Calculated properties

TiMo5Al2 in P-4m2, neutral Ti-on-Al antisite, 32-atom cell by HSE06 hybrid DFT → density of states within about 0.4 eV of the Fermi level 0.409 states/eV per atom
monoclinic ZrTi₃V₂Si₆ in Pm, #6, Nᵢ[0], 24-atom supercell by r2SCAN meta-GGA → density of states within about 0.4 eV of the Fermi level 0.584 states/eV per atom
Ti4Ru2Ir in P-1 by HSE06 hybrid DFT → density of states within about 0.4 eV of the Fermi level 0.499 states/eV per atom
tetragonal TaPd in P4/nmm, #129, W_Pd, 12.5% W doping by v2-sregTM → density of states within about 0.4 eV of the Fermi level 0.655 states/eV per atom
YAuGa6 in P4/mmm, Li substituting for Au, 1 in 4 by HSE06 hybrid DFT → density of states within about 0.4 eV of the Fermi level 0.215 states/eV per atom
trigonal ScZrSi in P31m, #157, Al_Si (next to 6 Sc and 3 Zr), 1 of 18 replaced by HSE06 hybrid DFT → density of states within about 0.4 eV of the Fermi level 0.736 states/eV per atom
orthorhombic Zr₄CN in F222, #22 by SCAN → density of states within about 0.4 eV of the Fermi level 0.531 states/eV per atom
rhombohedral Sc₄PdNi₃ in R3̄m, #166 by HSE06 hybrid DFT → density of states within about 0.4 eV of the Fermi level 0.520 states/eV per atom
trigonal Y₆RhTe₂ in P31m, #157, Y_Te[0], 27-atom supercell by HSE06 hybrid DFT → density of states within about 0.4 eV of the Fermi level 0.734 states/eV per atom
TaMoS2Se2 in P3m1, I substituting for Se (site 1 of 4), 1 in 12 by vdW-DF-cx → density of states within about 0.4 eV of the Fermi level 0.429 states/eV per atom
orthorhombic ScCoSn₄ in Fmmm, #69 by WC → density of states within about 0.4 eV of the Fermi level 0.541 states/eV per atom
tetragonal Rh₂Pd in I4/mmm, #139, Ru_Rh, 1 of 18 replaced by AM05 → density of states within about 0.4 eV of the Fermi level 1.591 states/eV per atom
tetragonal CrPt₅As in P4/mmm, #123, V_Cr[0], 28-atom supercell by optB88-vdW → density of states within about 0.4 eV of the Fermi level 0.751 states/eV per atom, spin polarisation near the Fermi level 54.28 %, net spin moment of the cell 8.097 μB, largest spin moment on one atom 2.705 μB
cubic MoAl₁₂ in Im3̄, #204, Al_Mo[0], 52-atom supercell by HSE06 hybrid DFT → density of states within about 0.4 eV of the Fermi level 0.251 states/eV per atom
orthorhombic ordered W₀.₃₇₅Mo₀.₆₂₅ in Pmm2, #25, Cr_Mo (site 4 of 5), 20% Cr doping by r2SCAN meta-GGA → density of states within about 0.4 eV of the Fermi level 0.543 states/eV per atom
monoclinic Ca₃Mg₄Ge₄ in C2/m, #12, V_Ca[0] (13-fold site), 33-atom supercell by DFT-LDA → density of states within about 0.4 eV of the Fermi level 0.223 states/eV per atom
monoclinic ZrTa₂WC₄ in C2/m, #12 by BEEF-vdW → density of states within about 0.4 eV of the Fermi level 0.366 states/eV per atom
C15 ZrCr₂ in Fd3̄m, #227, Zr_Cr[0], 24-atom supercell by DFT (PBEsol) → density of states within about 0.4 eV of the Fermi level 0.918 states/eV per atom
tetragonal La₅Ag₂Sn in I4/mcm, #140, V_La[0] (14-fold site), 32-atom supercell by r2SCAN meta-GGA → density of states within about 0.4 eV of the Fermi level 1.204 states/eV per atom
tetragonal Ag₅InSn in P4/mmm, #123 by TM → density of states within about 0.4 eV of the Fermi level 0.377 states/eV per atom
monoclinic Mn₃V₂PtC₂ in Cm, #8 by r2SCAN meta-GGA (remark: doubtful) → density of states within about 0.4 eV of the Fermi level 0.625 states/eV per atom, spin polarisation near the Fermi level 2.70 %, shear modulus (Hill average) 103.5 GPa, Young's modulus (Hill average) 237.8 GPa, largest spin moment on one atom 2.770 μB, Poisson's ratio (Hill average) 0.149
spinel Co₂GeO₄, Co_Ge[0], 28-atom supercell by r2SCAN meta-GGA (remark: doubtful: the run may have ended in a false, metastable or unconverged electronic or spin state) → density of states within about 0.4 eV of the Fermi level 0.450 states/eV per atom, spin polarisation near the Fermi level -97.27 %
rhombohedral Y₇RuI₁₂ in R3̄, #148 by DFT (PBEsol) → density of states within about 0.4 eV of the Fermi level 0.535 states/eV per atom, spin polarisation near the Fermi level -5.86 %, largest spin moment on one atom 0.057 μB
triclinic Y₅TeSe₅ in P1̄, #2 by DFT (PBEsol) → density of states within about 0.4 eV of the Fermi level 0.350 states/eV per atom